Computed values

At the the Bethe-Salpeter equation for an X-ray absorption spectrum (on r2SCAN's bands) level, Ag3AsS4 [Pmn21, no. 31] (remark: at one of S's 3 sites) shows a Bethe–Salpeter S 1s photoabsorption cross section at the lowest-energy peak of 0.24 Mb.
According to r2SCAN meta-GGA, a Zr6Tc5Au(011) slab [Immm, no. 71] has a surface energy of 2.33 J m⁻².
At the r2SCAN meta-GGA level, a Tc5Si(201) slab [C2/m, no. 12] shows a vacuum work function of 4.50 eV.
At the HSE06 hybrid DFT level, alpha-SrTa2O6 (temperature: 300) shows a κL along c at 300 K (HSE06, phonon BTE) of 3.16 W/mK.
At the r2SCAN meta-GGA level, LiY2AlO [P4/mmm, no. 123] shows a G-modulus of 60 GPa and an E of 143 GPa.
At the r2SCAN meta-GGA level, ScTi [Pbcm, no. 57] shows an atomic volume of 21.5 Å^3/atom.
According to r2SCAN meta-GGA, VW3 [Fm-3m, no. 225] has a calculated bandgap of 0.00 eV.
According to r2SCAN meta-GGA, MgTi5N6 [C2/m, no. 12] has a net magnetization of 0.00 Bohr magnetons per atom.
According to r2SCAN, from the optical spectrum, CaMg4Zn [Pmma, no. 51] has a plasma frequency of the Drude term of 4.96 eV.
At the r2SCAN meta-GGA level, the (331) surface of GdAg4Cd [F-43m] shows a surface energy of 1.11 J m⁻².
According to r2SCAN meta-GGA, V2Al [I4/mmm, no. 139] (remark: the magnetic order is undecided) has a net magnetization of 0.00 Bohr magnetons per atom.
At the r2SCAN meta-GGA level, Ca3Zr2O7 [Cmc21] shows an atomic volume of 13.5 Å^3/atom.
According to derived from AMSET without the carriers' screening of phonons (r2SCAN's bands fitted to HSE06's, with spin-orbit coupling), and from the phonons' Boltzmann equation (r2SCAN), RbLaS4 [P4/nbm, no. 125] has a peak n-type ZT at 900 K with the lattice thermal conductivity scaled from 300 K of 1.273.
At the r2SCAN+U level, Fe9O10 [P-1, no. 2] shows a largest atomic magnetic moment of 3.93 Bohr magnetons, a μ0M of 0.35 T and a lowest energy among non-FM spin configurations, referenced to FM of -45 meV per magnetic atom. Experiment gives Fe0.9O (alloy, Fm-3m) a saturation magnetisation of 0.276 T (low temperature, anomalous ferromagnetic-like off-stoichiometric sputtered film, antiferromagnetic in bulk, SQUID magnetometry).
According to r2SCAN with independent particles and HSE06's gap, where absorption reaches 1 per μm, Y3GaO6 [Cmc21, no. 36] (remark: by direct transitions alone, 0.25 eV above the indirect gap) has a photon energy at which the absorption coefficient reaches 1 μm⁻¹ of 5.69 eV.
According to r2SCAN+DMFT at 600 K with a fixed double counting, paramagnetic, with an assumed rate for phonons, MnFeP2 [Pmc21] has an electrical resistivity at 600 K from dynamical mean-field theory of 170 μΩ·cm.